crystal; space group; case; theory; remark; result
beta-Si3N4; P63/m; defect pair of O incorporated on the N sublattice and B incorporated on the Si sublattice, on N bonded to 3 Si at 1.73 Å on average, magnetization 0 μB per cell at charge 0 and 1 μB per cell at charge -1; HISS; "one charge is never the lowest (negative U); such values missed their lab check"; "vertical photoionisation energy for electron release from charge state -1 2.02 eV; vertical emission energy for radiative capture of a hole by the defect in charge state -1 4.61 eV"
baddeleyite (ZrO2); -; Sr incorporated on the Zr sublattice, total magnetization (μB): 1 for q = +1, 0 for q = 0; HSE06; "the same atoms are lower as another defect; the host also self-traps holes; such energies were too low in their lab check"; vertical photoionisation energy for hole release from charge state +1 2.30 eV
baddeleyite-type HfO2; -; defect pair of Ta incorporated on the Hf sublattice and Ba incorporated on the Hf sublattice, total magnetization (μB): 0 for q = +1, 1 for q = 0; HISS; "a lower electronic state was found; one charge is never the lowest (negative U); the host also self-traps holes; such values missed their lab check"; vertical photoionisation energy for hole release from charge state +1 6.47 eV
hexagonal La2O3; -; O self-interstitial, total spin moment of 0 μB in the 0 charge state and 1 μB in the -1 charge state, with a metastable structure in the -1 charge state; HISS; "one charge is never the lowest (negative U); such values missed their lab check"; vertical photoionisation energy for electron release from charge state -1 1.34 eV